## LaCrSe3 (Pnma), at 600 K
r²SCAN results
κ_L along a: 1.2 W/(m K)
lattice thermal conductivity along the b axis: 2.4 W/(m K)
lattice thermal conductivity along [001]: 1.2 W/(m K)

## ErSeI (Pmmn), at 300 K
r2SCAN+rVV10 results
lattice contribution to the thermal conductivity: 2.7 W/(m K)
lattice thermal conductivity κ_pure of isotopically pure material: 2.7 W/(m K)
lattice contribution to the thermal conductivity with 100 nm grains: 2.0 W/(m K)
lattice thermal diffusivity α_L: 2.3 mm²/s
isochoric heat capacity per unit volume: 1.18 MJ/(m³ K)
heat-capacity-weighted relative anharmonic linewidth (% of phonon frequency): 1.4

## Ba2La2NiTe2O12 (R-3), at 300 K
r2SCAN+U results
κ_L along a: 3.0 W/(m K)
lattice thermal conductivity along the b axis: 3.0 W/(m K)
lattice thermal conductivity along [001]: 2.5 W/(m K)

## SnGeSe2 (Pmn21), at 600 K
r2SCAN+rVV10 results
κ_L along a: 2.0 W/(m K)
lattice thermal conductivity along the b axis: 0.42 W/(m K)
lattice thermal conductivity along [001]: 0.91 W/(m K)

## AgBS2 (I-42d), at 300 K
r²SCAN results
κ_L along a: 2.9 W/(m K)
lattice thermal conductivity along the b axis: 2.9 W/(m K)
lattice thermal conductivity along [001]: 2.4 W/(m K)

## MnPtTeO6 (P-31c), at 300 K
r2SCAN+U results
κ_L along a: 17 W/(m K)
lattice thermal conductivity along the b axis: 17 W/(m K)
lattice thermal conductivity along [001]: 5.6 W/(m K)

## SrTaO3 (Pnma), at 300 K
r²SCAN results
remark: metallic, and in good metals electrons carry most of the heat; the lattice part leaves out scattering by electrons, so may be too high
κ_L along a: 5.8 W/(m K)
lattice thermal conductivity along the b axis: 6.0 W/(m K)
lattice thermal conductivity along [001]: 5.9 W/(m K)

## BaVN2 (Cmce), at 300 K
r²SCAN results
lattice contribution to the thermal conductivity: 3.5 W/(m K)
lattice thermal conductivity κ_pure of isotopically pure material: 3.5 W/(m K)
lattice contribution to the thermal conductivity with 100 nm grains: 2.8 W/(m K)
lattice thermal diffusivity α_L: 1.8 mm²/s
isochoric heat capacity per unit volume: 1.95 MJ/(m³ K)
heat-capacity-weighted relative anharmonic linewidth (% of phonon frequency): 2.0